[r2SCAN meta-GGA] orthorhombic AgBiSF2 in Cmcm, phosphorus-for-sulfur substitution (PS), 1/6 substitution: net spin magnetization integrated over the cell = 1 μB, maximum site-projected spin moment = 0.397 μB
[r2SCAN meta-GGA] Ni7Al in Fm-3m, neutral B interstitial, 32-atom cell (remark: doubtful): net spin magnetization integrated over the cell = 14.12 μB
[MS-B86bl] Sr2In4O7N in Pma2, middle pair: net spin magnetization integrated over the cell = 2 μB, maximum site-projected spin moment = 0.540 μB
[DFT (PBEsol)] monoclinic Ba2CaMoO6 in C2/m, neutral missing oxygen atom (VO) (5-fold site), simulation box of 30 atoms (remark: doubtful: the moment doesn't fit the electron count, so bands are partly filled on this k-mesh): net spin magnetization integrated over the cell = 1.673 μB, maximum site-projected spin moment = 0.361 μB
[DFT (PBEsol)] tetragonal RbLi2F3 in I4/mmm, neutral missing fluorine atom (VF) (4-fold site), simulation box of 30 atoms: net spin magnetization integrated over the cell = 1 μB, maximum site-projected spin moment = 0.014 μB
[AM05] triclinic AgGaBr2I2 in P1, neutral missing silver atom (VAg), simulation box of 30 atoms (remark: doubtful: the moment doesn't fit the electron count, so bands are partly filled on this k-mesh): net spin magnetization integrated over the cell = 0.640 μB, maximum site-projected spin moment = 0.071 μB
[EV93] rhombohedral ScBiSb2Te6 in R3m, hafnium-for-bismuth substitution (HfBi), 1/4 substitution: net spin magnetization integrated over the cell = 0.988 μB, maximum site-projected spin moment = 0.322 μB
[DFT (PBEsol)] Rb2Cd2OSe2 in C2/m, Sb substituting for Se, 1 in 8 (remark: doubtful): net spin magnetization integrated over the cell = 0.333 μB, maximum site-projected spin moment = 0.093 μB
[r2SCAN+D3(BJ)] NaBeAs in P63/mmc, neutral As vacancy, 54-atom cell: net spin magnetization integrated over the cell = 1 μB, maximum site-projected spin moment = 0.038 μB
[r2SCAN+D3(BJ)] hexagonal WMo3S4Se4 in P-6m2, neutral selenium on the molybdenum site (SeMo) (next to 6 S), simulation box of 36 atoms (remark: doubtful): net spin magnetization integrated over the cell = 0.125 μB, maximum site-projected spin moment = 0.053 μB
[rVV10] rhombohedral Ca2HgI4 in R-3m, neutral calcium on the iodine site (CaI) (site 1 of 2), simulation box of 28 atoms (remark: doubtful): net spin magnetization integrated over the cell = 0.333 μB, maximum site-projected spin moment = 0.064 μB
[r2SCAN+rVV10] orthorhombic NiZnGeO4 in Cmcm, fluorine-for-oxygen substitution (FO) (2-fold site), 1/16 substitution (remark: not the ground state; doubtful: the moment doesn't fit the electron count, so bands are partly filled on this k-mesh): net spin magnetization integrated over the cell = 7.468 μB, maximum site-projected spin moment = 1.676 μB
[TASK] rhombohedral MnCu2TeO6 in R3, neutral manganese on the tellurium site (MnTe), simulation box of 40 atoms (remark: doubtful: the moment doesn't fit the electron count, so bands are partly filled on this k-mesh): net spin magnetization integrated over the cell = 16.77 μB, maximum site-projected spin moment = 3.507 μB
[GAM] Ra2FeTaO6 in Fm-3m, Cl substituting for O, 1 in 24 (remark: not the ground state): net spin magnetization integrated over the cell = 19 μB, maximum site-projected spin moment = 3.906 μB
[r2SCAN meta-GGA] monoclinic AcAlS3 in C2/m, arsenic-for-sulfur substitution (AsS) (next to 2 Al), 1/18 substitution: net spin magnetization integrated over the cell = 1 μB, maximum site-projected spin moment = 0.339 μB
[r2SCAN meta-GGA] BaNiO3 in P63mc, Cd substituting for Ni, 1 in 6: net spin magnetization integrated over the cell = 2 μB, maximum site-projected spin moment = 0.280 μB